DFT results

## reaction Ru(C2H5)Cp(CO)2* + O* → Ru(C2H5)Cp(CO)* + CO2* on Ru(0001) precovered with 5.0 O per nm², surface cell area 1.59 nm²
harmonic transition-state theory on RPBE//rev-vdW-DF2 results
remark: the barrier may be too low, as DFT didn't follow the whole path; DFT didn't follow the whole path; may be too fast, as any rise to the separated fragments isn't counted
log10 of the forward rate constant in s⁻¹ (300 °C, per site at unit coverages): -1.1
log10 of the forward rate constant in s⁻¹ (400 °C, per site at unit coverages): 0.9